Simulation summary

When BaO3 in #41 is calculated with hybrid DFT (HSE06), the calculated band gap is 4.3 eV. When the (110) surface of YSc4 in I4/m (5.2 Å film) is calculated with hybrid DFT (HSE06), the density of states within about 0.2 eV of the Fermi energy is 1.466 states/eV per atom. We ran hybrid DFT (HSE06) on the (10-10) surface of Hf3Zr3GaSb2 in P-62m (13.0 Å film) and found that its calculated band gap is 0.0 eV. When In2Sr3P4 (0 0 1) in #58 (8.6 Å slab) is calculated with hybrid DFT (HSE06), the E_vac − E_CBM is 2.9 eV. When S-site Br (next to 3 Pt) in Pt3Sn2S2Se8 in #156 (1 out of 6) is calculated with HSE06+D3(BJ) (remark: doubtful: a missing or small moment may come from starting with too little spin, or none), the density of states within about 0.4 eV of the Fermi energy is 0.179 states/eV per atom. When ordered Cd0.8Zn0.2Se0.1S0.7Te0.2 in #5 is calculated with DFT (r2SCAN), the density ρ is 5.026 g/cc, the average nearest-neighbor distance ⟨dNN⟩ is 2.533 angstrom, the a-axis lattice constant is 5.948 angstrom, the b-axis length is 29.67 angstrom, the cell length c is 5.948 angstrom and the angle β between the conventional lattice vectors a and c is 90.14 deg. We ran hybrid DFT (HSE06) on Ti2ScKO6 in #15 and found that its shortest nearest-neighbor distance is 1.781 angstrom. When a neutral missing Tl atom (5-fold site) in Tl2Se2O5 in #1 (27-atom simulation cell) is calculated with DFT-PBEsol, the calculated largest gap near EF is 2.394 eV and the calculated electronic gap between occupied and empty levels is 0.000 eV. We ran hybrid DFT (HSE06) on GaYSe2 (11-20) in #166 (6.0 Å slab) and found that its surface energy per unit area is 0.7 J/m2. When Al2InIr3 in #123 is calculated with PET-MAD-S 1.6 (machine-learned potential) (remark: without LO-TO splitting), the highest optical phonon frequency at Γ is 412 1/cm. We ran DFT (LDA) on CuCo3S8 in #148 and found that its density of states within about 0.4 eV of the Fermi energy is 0.562 states/eV per atom. When the (001) surface of V7W2Mo2 in C2/m (11.4 Å film) is calculated with DFT (r2SCAN), the calculated band gap is 0.0 eV. We ran hybrid DFT (HSE06) on a neutral Sr vacancy in SrPdAg4 in F-43m (24-atom cell, from the pure elements) (remark: doubtful: it includes the strain energy of another functional's geometry) and found that its formation enthalpy is 2.8 eV. When Ga4Co6FeMn in #139 is calculated with PBEsol+DMFT, the largest paramagnetic-state d-shell local moment at long times is 3.343 μ_B and the largest equal-time local magnetic moment of any d shell is 3.546 μ_B. When neutral H at an interstitial site in La8As3PSe4 in #166 (32-atom cell, chemical potentials of the pure elements) is calculated with hybrid DFT (HSE06) (remark: doubtful: it includes the strain energy of another functional's geometry), the formation enthalpy is 0.0 eV. We ran rVV10 on a sheet of CdSn2S3 in Imm2 (2 layers) and found that its IP is 4.5 eV. We ran WC on a (001) film of Zn3Fe4 (~10 Å thick ({100} of the parent cubic lattice), outermost Zn replaced by Ag) and found that its magnetization M is 1.4 μB per atom. We ran DFT (r2SCAN) on O-site N (site 1 of 4) in VHfSi2O7 in #5 (1 out of 21) and found that its substitutional energy is 3.6 eV. When CuLa3 (1 0 0) in #62 (10.5 Å slab) is calculated with BEEF-vdW (remark: doubtful: it includes the strain energy of another functional's geometry), the surface energy per unit area is 0.9 J/m2. When Al3Pt2Ru2Ti in #99 is calculated with PET-OMat-S (machine-learned potential), the lowest zone-centre optic mode frequency (negative when imaginary) is 67.61 1/cm. We ran DFT (r2SCAN) on C-site O (next to 6 W) in W3Ti2C2N3 in #156 (1 out of 8) and found that its density of states within about 0.4 eV of the Fermi energy is 0.401 states/eV per atom, its spin polarisation near the Fermi level is -7.15 %, its total magnetic moment per cell is 4.641 μ_B and its highest spin magnetic moment among all atomic sites is 0.416 μ_B. When Al2Ag3LiSr2Se8 in #3 is calculated with DFT-PBEsol, the density of states within about 0.4 eV of the Fermi energy is 0.294 states/eV per atom and the excess enthalpy over a mechanical mixture of I222 SrAg2AlSe4 and I222 SrLi2AlSe4 is -8.578 meV/atom. We ran BEEF-vdW on ordered InP0.5Sb0.5 (0 1 0) in #11 (5.5 Å slab) (remark: doubtful: it includes the strain energy of another functional's geometry) and found that its surface energy per unit area is 0.4 J/m2. When Rb-site Cs in In2TlRbCl4 in #10 (1 out of 4) is calculated with BEEF-vdW, the substitutional energy is 0.0 eV.